At the r²SCAN with a full core hole level, an O atom (neighbours Ga at 1.84 Å (which has 4 O), Zn at 1.94 Å (4 O), In at 2.12 Å (5 O)) in amorphous InGaZnO4 of low density (4.75 g/cm³) (defect-free, quenched sample 8, 1 eV broadening, energy scale calibrated to ZnO's measured peak) (remark: such values missed their lab check; a learned potential made the glass) shows an onset of the O K-edge absorption (where the cross-section reaches 0.25 Mb) of 531.94 eV, a centroid of the O K-edge absorption (over 528 to 548 eV) of 538.58 eV, a peak energy of the O K-edge absorption (1st of 2 peaks) of 533.4 eV and a peak energy of the O K-edge absorption (2nd of 2 peaks) of 537.0 eV. According to rev-vdW-DF2, SiCl2CH3* → SiClCH3* + Cl* on the Mo/Si-terminated (110) surface of tetragonal MoSi2 (remark: this method missed its lab check) has an activation barrier from the adsorbed reactant of 0.10 eV. At the r²SCAN+rVV10 level, the band of the O-H stretch of weakly hydrogen-bonded OH bonded to Si (2 modes per cell) at the reacting site after the step O-SiMe3* + ZrCl4 → O-ZrCl3* + SiMe3Cl (earlier: SiMe3(NMe2) binds at O-H and loses NMe2 as HNMe2) on OH-terminated α-cristobalite SiO2(101) with 4.9 single Si-OH groups per nm² (simulation cell of 1.6 nm²) (remark: such values missed their lab check in r2SCAN+rVV10; the product may have lower forms) shows a harmonic wavenumber of the band's lowest mode of 3777 cm-1, a harmonic wavenumber of the band's highest mode of 3787 cm-1, a harmonic wavenumber (as seen by a field normal to the surface) of 3778 cm-1 and a harmonic wavenumber (as seen by a field parallel to the surface) of 3784 cm-1. According to DFT-r2SCAN, interstitial chromium (Cr_i) diffusion in alpha-quartz germanium(IV) oxide (No. 152) (path: the lowest for long-range travel along one line, charge +3) (remark: a rival form or path lies close; the supercell may bias an open shell's anisotropy; not checked against measurements) has a migration barrier at a hydrostatic volume change of -1.5% of 0.717 eV, a migration barrier at a hydrostatic volume change of +1.5% of 0.695 eV, a migration barrier at -2% biaxial strain in the (001) plane of 0.703 eV, a migration barrier at +2% biaxial strain in the (001) plane of 0.668 eV, a migration barrier at -1% strain under uniaxial stress along [100] in the most favourable orientation of 0.711 eV and a migration barrier at +1% strain under uniaxial stress along [100] in the most favourable orientation of 0.699 eV. According to LAK on r²SCAN geometries, an O atom (bonded to 2 Ga and 2 Zn; to 2 Ga and 1 Zn without the defect; 3.94 Å from the defect) at an O vacancy (charge +2; the missing O was bonded to 2 Ga and 1 Zn; nearest metals Zn at 2.0 Å, Ga at 2.2 Å, Ga at 2.9 Å, Zn at 3.3 Å and Ga at 3.5 Å) in gallium zinc oxide (amorphous, 1 Ga per 1 Zn) (remark: such values missed their lab check; a learned potential made the glass; the sign means little, as η is near 1) has a quadrupole coupling C_Q of ¹⁷O of 3.45 MHz. At the harmonic transition-state theory on optB88-vdW//rev-vdW-DF2 level, Ir(CH2CHCH2)3* dissociation to Ir(CH2CHCH2)2(CH2CHCH)* + H* on NH/Ir(111) with 3.7 NH species/nm² (A = 1.61 nm²) (remark: the same calculation in rev-vdW-DF2 missed its lab check on clean surfaces' barriers; the layer rearranges into a lower form than its reference; counts from the reactant's rearranged layer; the top may be too high, as its layer is in a higher form than the reactant's; the search may have missed a lower arrangement of the layer; the barrier may be far too high, as the top wasn't joined to the reactant; the barrier may be too low, as DFT didn't follow the whole path; no saddle, as the path falls straight to the products; may be too fast, as any rise to the separated fragments isn't counted) shows a log10 of the forward rate constant in s⁻¹ (200 °C) of 5.2, a log10 of the forward rate constant in s⁻¹ (300 °C) of 6.6 and a log10 of the forward rate constant in s⁻¹ (400 °C) of 7.5. At the r²SCAN on r²SCAN+rVV10 geometries level, the reaction Al-N + HCl → Al-Cl + H-N of one molecule with one Al-N bond in Al3O3N (amorphous) (single site chosen for low TS energy, bond length: 1.87 Å, attacked Al coordination: 2 O + 2 N, leaving N coordination: 4 Al, angles to the bond at that N: 82°, 110°, 156°) (remark: the same calculation in r2SCAN+rVV10 missed its lab check on reaction energies; a learned potential made the glass; other bonds change too; the search is unsure in glasses with a metal; the molecule falls apart with no barrier) shows a reaction energy (from the free gas and the empty glass, negative if favourable) of 0.59 eV. According to rev-vdW-DF2, chd adsorbed on Mo(110) precovered with 2.3 (EtCp) per nm² (1.75 nm² cell, chd: 1,3-cyclohexadiene) (remark: this method missed its lab check on clean surfaces; the clean surface's cell may differ in width) has a change in adsorption energy from the clean surface (positive if weaker) of 1.54 eV. At the DFT-r2SCAN level, titanium substituting for niobium in niobium disilicide (No. 180) (chemical potentials bounded by the elemental phases or spontaneous vacancy formation, competing compounds not considered) (remark: not checked against measurements) shows a solution energy (Nb-rich, Ti from bulk Ti) of -0.03 eV and a solution energy (Si-rich, Ti from bulk Ti) of -1.64 eV. According to rev-vdW-DF2//r²SCAN+rVV10, the etch step I2(g) → I (on a further Si) + I (on a further Si), with the surface's Si-Si parted, and Si-H formed (the first reaction of I2 near the Si-Si back bond of (*Si)(*SiH)2SiI) on Si(110) with a monolayer of H (one on each outermost Si atom) (in-plane cell area of 1.25 nm²) (remark: r2SCAN+rVV10 missed its lab check on barriers; a lower path may exist; another bond may react more easily) has an activation barrier (from the adsorbed state) of 1.31 eV, a transition-state energy (relative to the separated reactants) of 0.81 eV and a reverse barrier of 0.13 eV. According to DFT-HSE06, magnesium substituting for aluminum next to zinc substituting for aluminum in α-aluminum(III) oxide (charge 0, spin 1, about C1 symmetry, nucleus: O with 3 Al at 1.86 to 1.95 Å and 1 Zn at 2.07 Å, 2.55 Å from the atom with the most spin) has a principal ¹⁷O hyperfine value (smallest in size) of 1.28 MHz, a principal ¹⁷O hyperfine value (middle in size) of -4.68 MHz, a principal ¹⁷O hyperfine value (largest in size) of -36.3 MHz and a core-polarization part of the isotropic ¹⁷O hyperfine coupling of 11.9 MHz. According to DFT-r2SCAN, an O vacancy with added 2 H near the interface of SiO2 on the polar faces of 4H-SiC (model 3) (0.8 Å into the amorphous SiO2 from interface 1, the Si face (0001) of 4H-SiC against SiO2) (remark: one site in one model; this method missed its lab check) has a Si-H bond length (charge state 0) of 1.458 Å, a harmonic Si-H stretch wavenumber (charge state 0) of 2360 cm-1, an anharmonic Si-H stretch wavenumber (charge state 0) of 2298 cm-1, a harmonic Si-D stretch wavenumber (charge state 0) of 1698 cm-1 and an anharmonic Si-D stretch wavenumber (charge state 0) of 1666 cm-1.